{"compound": "Hf₅C₄O", "space_group": "R3̄m", "system": "ε_[112̄0] = -2%, uniaxial", "method": "HSE12", "average DOS within approximately ±0.2 eV of the Fermi level [states/eV per atom]": 0.224}
{"compound": "PdNiY₂Ge", "space_group": "Imm2", "method": "DFT-PBEsol", "average DOS within approximately ±0.2 eV of the Fermi level [states/eV per atom]": 0.723}
{"compound": "Sc₄BSb₂", "space_group": "I4/mmm", "system": "-3% (100) biaxial strain", "method": "DFT (LDA)", "average DOS within approximately ±0.2 eV of the Fermi level [states/eV per atom]": 0.652}
{"compound": "MoNb₂Se₄Te₂", "space_group": "P3m1", "method": "DFT (LDA)", "average DOS within approximately ±0.2 eV of the Fermi level [states/eV per atom]": 0.814}